First-principles data

r²SCAN+rVV10 gives PtNi2Te6 (space group C2/m, No. 12) a real dielectric function ε_1(633 nm) of -11 and an Im(ε) at 633 nm of 25.
r²SCAN+rVV10 predicts that BiIn2 (space group I4/mmm, No. 139) has a real dielectric function ε_1(633 nm) of -25 and an Im(ε) at 633 nm of 23.
r2SCAN predicts that SrAg4In6 (space group P-6m2) has a real dielectric function ε_1(633 nm) of -20 and an Im(ε) at 633 nm of 21.
r2SCAN predicts that CaMg2Rh2 (space group P4/mbm) has a real dielectric function ε_1(633 nm) of -4.4 and an Im(ε) at 633 nm of 13.
r2SCAN predicts that ZnRhNiGe (space group I-4m2, No. 119) has a real dielectric function ε_1(633 nm) of 1.3 and an Im(ε) at 633 nm of 15.
r2SCAN predicts that PdIr2Mg8 (space group Immm, No. 71) has a real dielectric function ε_1(633 nm) of -8.5 and an Im(ε) at 633 nm of 15.
r2SCAN predicts that Sc8P3OS3 (space group R-3m) has a real dielectric function ε_1(633 nm) of -0.36 and an Im(ε) at 633 nm of 6.4.
r2SCAN gives dhcp Al (space group P63/mmc) a real dielectric function ε_1(633 nm) of -62 and an Im(ε) at 633 nm of 22.